{"formula": "In2AlGaS4", "sg": "C2, no. 5", "case": "C2 order with 33% unlike pairs", "xc": "MS-B86bl", "remark": "doubtful: it includes the strain energy of another functional's geometry", "E_rel (reference: C2 ordering, 100% unlike pairs) [meV per atom]": -0.974}
{"formula": "AgAlSiTe2Se2", "sg": "C2, no. 5", "case": "C2 order with 33% unlike pairs", "xc": "PET-OMAD-S (machine-learned potential)", "E_rel (reference: C2 ordering, 100% unlike pairs) [meV per atom]": 30.59}
{"formula": "InScGe2O7", "sg": "C2/m, no. 12", "case": "C2 order with 67% unlike pairs", "xc": "HSE06", "E_rel (reference: C2 ordering, 100% unlike pairs) [meV per atom]": -1.169}
{"formula": "K2AlGaSe4", "sg": "C2, no. 5", "case": "C2 order with 33% unlike pairs", "xc": "r2SCAN-L", "remark": "doubtful: it includes the strain energy of another functional's geometry", "E_rel (reference: C2 ordering, 100% unlike pairs) [meV per atom]": -1.263}